Simulation summary

Within EAM (force field), Fe2Co2PtNi7 (Pmm2) (+1.5% biaxial strain in the (001) plane) is found to have an energy relative to the unstrained cell of 1.872 meV/atom and a mean in-plane stress, positive in tension of 1.629 GPa. ordered Ge0.25Si0.75O2 (Pmmm) was studied in PBE0@PBE, where its calculated band gap equals 6.74 eV. Within DFT (PBE), a 2D sheet of ordered W0.5Mo0.5Te2 is found to have a mean in-plane Young's modulus of the sheet of 81.28 N/m. Within AM05, Mg2AuGe (F-43m) (on the lattice of Mg2CuGe) is found to have a density of states within about 0.2 eV of the Fermi level of 0.497 states/eV per atom and a mean Fermi velocity of 7.984 10⁵ m/s. Ta3Nb3CN5 (Cm) (+1.6% biaxial strain in the (001) plane, other dimensions held) was studied in DFT (PBEsol), where its density of states within about 0.4 eV of the Fermi level equals 0.284 states/eV per atom, its energy relative to the unstrained cell equals 13.08 meV/atom and its mean in-plane stress, positive in tension equals 12.27 GPa. ordered Sn0.2Si0.8 (Cm) (+1.2% biaxial strain in the (001) plane) was studied in DFT (PBEsol), where its longest distance from Sn to its first shell of neighbours equals 2.595 Å and its strain normal to the (001) plane equals -0.530 %. Within DFT (PBEsol), a 2D sheet of BiSbTe3 is found to have an ionization energy of 5.16 eV. HfZr3N4 (C2/m) was studied in r2SCAN meta-GGA, where its density of states within about 0.2 eV of the Fermi level equals 0.311 states/eV per atom. Within DFT (PBE), ordered Sn0.125Si0.375Ge0.5 (Pm) is found to have an energy relative to the Cm order with 42% unlike pairs of -6.141 meV/atom. Hf2TiO6 (Immm) was studied in SevenNet-0 (machine-learned potential) (remark: without LO-TO splitting), where its top optical phonon equals 658 cm-1. double perovskite Ba2ZnMoO6 was studied in MACE-MPA-0 (machine-learned potential), where its volume equals 13.9 Å³/atom. Within HSE06@PBE, Be4I5Br3 (P1) (-0.5% biaxial strain in the (001) plane) is found to have a calculated smallest direct gap of 5.376 eV.